Computed values

formula & space group & system & theory & remark & result \\
\hline
HfO$_{2}$ & Pca2$_{1}$, no. 29 & Zr$_{Hf}$-Mg$_{Hf}$ associate, global-minimum configuration found for each charge state & r2SCAN & not checked against measurements & V$_{rel}$ (q = 0) 3.2 Å3; dE_f/dε for biaxial strain in the (001) plane, tension positive, q = 0 14 meV/%; strain derivative of the defect formation energy under uniaxial tension along [100], charge state 0 54 meV/% \\
C & Fd$\bar{3}$m, no. 227 & Va$_{C}$-Te$_{C}$ associate, in the lowest-lying minimum on its diffusion path & PBEsol & depends on the cell's size; the same calculation in r2SCAN missed its lab check & V$_{rel}$ (q = 0) 10.4 Å3 \\
ZrHfO$_{4}$ & Pc, no. 7 & Va$_{O}$-Sr$_{Hf}$ associate, atomically ordered alloy, global-minimum geometry for each charge state q & HSE06 & not checked against measurements & relaxation volume in charge state -2 with the Fermi level at the valence band maximum 11.1 Å3; relaxation volume in charge state -2 with the Fermi level at the conduction band minimum 7.6 Å3; linear strain dependence of the formation energy under in-plane biaxial tension on (001), defect charge -2, Fermi level pinned at the valence band edge -176 meV/%; first derivative of the defect formation energy with respect to tensile strain, [100] uniaxial stress, q = -2, Fermi level pinned at the top of the valence band -13 meV/% \\
CaF2 & Fm-3m & interstitial Be, in the lowest form on its migration path & r2SCAN & a rival form or path lies close; not checked against measurements & relaxation volume in charge state +2 with the Fermi level at the valence band maximum 22.4 Å3; relaxation volume in charge state +2 with the Fermi level at the conduction band minimum 43.9 Å3 \\
alpha-Al2O3 & R-3c & Ca on Al's site next to Hf on Al's site, in its lowest form at each charge & r2SCAN & not checked against measurements & relaxation volume in charge state -1 with the Fermi level at the valence band maximum 24.3 Å3; relaxation volume in charge state -1 with the Fermi level at the conduction band minimum 16.3 Å3 \\
GaN & - & H$_{i}$-Mn$_{Ga}$ associate, global-minimum configuration found for each charge state & r2SCAN & not checked against measurements & V$_{rel}$ (q = 0) 8.9 Å3; dE_f/dε for biaxial strain in the (001) plane, tension positive, q = 0 -164 meV/%; strain derivative of the defect formation energy under uniaxial tension along [100], charge state 0 -55 meV/% \\
zinc-blende ZnS & F-43m & Sn on Zn's site next to a vacancy of Zn, in the lowest form on its migration path & PBEsol & a rival form or path lies close; not checked against measurements & V$_{rel}$ (q = 0) 1.0 Å3 \\
zinc-blende AlAs & F-43m & Te on As's site next to a vacancy of Al, in its lowest form at each charge & HSE06 & not checked against measurements & relaxation volume in charge state -2 with the Fermi level at the valence band maximum -2.6 Å3; relaxation volume in charge state -2 with the Fermi level at the conduction band minimum 4.3 Å3; linear strain dependence of the formation energy under in-plane biaxial tension on (001), defect charge -2, Fermi level pinned at the valence band edge 13 meV/%; minimum ∂E$_{form}$/∂ε over orientations, uniaxial tension along [110] with lateral relaxation, charge state -2, Fermi level at E$_{v}$ 0 meV/%; maximum strain derivative of the defect formation energy over orientations, uniaxial tension along [110], charge state -2, Fermi level at the VBM 13 meV/% \\